Simulation summary

Cs2K2B10O17 in C2/c by r²SCAN => effective mass mn* for electrons 12° away from [101] 0.57 mₑ, effective mass mn* for electrons 26° away from [10−1] 0.63 mₑ, electron effective mass along b 0.66 mₑ
Na4BiIn3O8 in R-3m by r²SCAN => electron effective mass in the ab plane 0.51 mₑ, effective electron mass in the c direction 0.63 mₑ
Tl2Cd(TeO3)2 in C2/m by r2SCAN+rVV10 => electron effective mass along b 0.39 mₑ, me* at 7° from a 0.58 mₑ, electron effective mass at 7° from the normal to the ab plane 1.6 mₑ
FrLiNd2O4 in Cmcm by r²SCAN => effective mass of electrons along the crystallographic a axis 0.34 mₑ, electron effective mass along b 1.0 mₑ, effective electron mass in the c direction 1.2 mₑ
K2UI5 in Pnma by r2SCAN+U => electron effective mass along b 2.7 mₑ, effective mass of electrons along the crystallographic a axis 3.5 mₑ, effective electron mass in the c direction 6.1 mₑ
Cu3AuS2 in P1 by r²SCAN => effective mass mn* for electrons 9° away from [011] 0.26 mₑ, effective mass of conduction electrons along a direction inclined 11° to the reciprocal lattice vector a* 0.39 mₑ, effective mass mn* for electrons 13° away from [01−1] 2.0 mₑ
C10H11ClCuN4O in P-1 by r2SCAN+rVV10 => electron effective mass along [01−1] 14 mₑ
Li2PbNpCl8 in P-1 by r2SCAN+rVV10 => effective mass mn* for electrons 10° away from [01−1] 26 mₑ, effective mass of conduction electrons along a direction inclined 10° to the reciprocal lattice vector a* 37 mₑ
CrPSe4 in C2/m by r2SCAN+rVV10 => electron effective mass along b 0.42 mₑ, effective mass of conduction electrons along a direction inclined 7° to the reciprocal lattice vector a* 0.58 mₑ, electron effective mass at 7° from the c axis 2.5 mₑ
Mg(NO3)2 in P-3m1 by r2SCAN+rVV10 => electron effective mass in the ab plane 0.99 mₑ, effective electron mass in the c direction 2.0 mₑ
C6H8O4 in P1 by r2SCAN+rVV10 => effective mass of conduction electrons along a direction inclined 22° to the reciprocal lattice vector a* 1.4 mₑ, conduction-band effective mass at 19° to the b direction 3.2 mₑ
CsAg2Sc3Se6 in C2/m by r2SCAN+rVV10 => me* at 12° from a 0.57 mₑ, electron effective mass along b 0.62 mₑ, electron effective mass at 12° from the normal to the ab plane 1.2 mₑ